DFT results

Within Tersoff (force field), Ge (germanium) (R3̄) (P = 8 GPa) is found to have an enthalpy relative to the diamond structure of 217.8 meV/atom.